Within PBEsol+U, chalcocyanite (copper sulfate) (remark: on the crystal relaxed again in that, with a U of 7 eV on Cu) is found to have a static dielectric constant of 8.7. As measured, CuSO4 (Pnma) has a static permittivity of 10.3 (293 K, anhydrous).

Within DFT-PBEsol, orthorhombic Cs2ZnGe3Se8 (space group P2_12_12_1, no. 19) is found to have a computed band gap of 1.29 eV. As measured, it has a band gap of 2.31 eV (orthorhombic).

orthorhombic cadmium antimonide (space group Pbca, no. 61) was studied in DFT-r2SCAN, where its lattice constant a equals 6.544 Å, its lattice constant b equals 8.325 Å and its lattice constant c equals 8.637 Å. Measurements on it find a = 6.47 Å (300 K, on the paper's own axes).

monoclinic boron carbide (space group Cm, no. 8) was studied in revPBE, where its electronic permittivity equals 7.05.